Q: What does DFT-r2SCAN give for an O atom (bonded to 3 In and 1 Zn; 3.05 Å from the defect) at interstitial H (charge -1; as H on metal; nearest metals Zn at 1.7 Å, In at 1.8 Å, In at 2.6 Å, In at 3.3 Å and Ga at 3.7 Å) in amorphous oxide with a metal composition of In:Ga:Zn = 3:2:1 (remark: not checked against measurements; a learned potential made the glass; usually not the lowest form at this charge; without the cell's charged background, about 0.2 eV higher per unit of positive charge; with the core hole its sign may differ)?
A: The initial-state O 1s binding-energy shift (relative to its element's mean in the defect-free film) is 0.20 eV and the initial-state O 1s binding-energy shift (relative to the same atom without the defect) is -0.05 eV.